Crystal	Functional	Result
reaction CuI* → Cu* + I* on Al/Cu-terminated θ-CuAl2(101)	rev-vdW-DF2	TS Cu···I distance (bond cleavage) 3.33 Å; abs(ν_imag) at the TS, rigid slab 16 cm⁻¹; total net Bader charge of the adsorbed species in the TS geometry -1.50 e; ΔZPE‡ (forward) 0.00 eV
step Al(CH3)2* + CuI* → Al(CH3)2I* + Cu* on the η2-CuAl(001) surface terminated by Al/Cu (setting b < c < a)	rev-vdW-DF2	TS Cu···I distance (bond cleavage) 3.23 Å; Al-I bond length in the transition state (forming bond) 3.86 Å; abs(ν_imag) at the TS, rigid slab 27 cm⁻¹; total net Bader charge of the adsorbed species in the TS geometry -0.93 e; ΔZPE‡ (forward) -0.01 eV